Q: What does GGA-PBEsol give for Al2NbW5 [Cmmm]?
A: The lowest optical-branch frequency at the BZ center (negative for an imaginary mode) is 46.69 cm-1.

Task: estimate the MACE-MPA-0 (machine-learned potential) result for CsPuCO5 [P63/mmc].
Answer: shear modulus (VRH average) 18.00 GPa, isotropic Young's modulus in the Voigt–Reuss–Hill (VRH) scheme 45.73 GPa, elastic tensor component C11 96.57 GPa, elastic tensor component C12 54.37 GPa, elastic tensor component C13 13.00 GPa and elastic tensor component C33 26.36 GPa

Task: estimate the PET-OMat-S (machine-learned potential) result for Heusler AlFe2Ti.
Answer: atomic volume 12.3 Å³ per atom

Q: What does r²SCAN give for ordered Ta0.75Nb0.25 [Cmcm] (+2.25% shear strain between [001] and [100])?
A: The computed band-gap energy is 0.00 eV.

Q: What does r2SCAN+SOC give for Ag4Au3Sr2 [Fmmm] (-0.75% uniaxial strain along [001])?
A: The computed band-gap energy is 0.00 eV.

Task: estimate the PBEsol+DMFT result for CoNi4Pd3 [Cmmm].
Answer: largest paramagnetic-state d-shell local moment at long times 1.797 Bohr magnetons and maximum instantaneous local moment of a d shell 1.954 Bohr magnetons

Q: What does r²SCAN give for ordered Ba1.5Ca0.5GeO4 [P-3m1]?
A: The atomic volume is 16.2 Å³ per atom.

Q: What does r²SCAN give for CsRbPdSe2 [Imm2]?
A: The atomic volume is 31.3 Å³ per atom.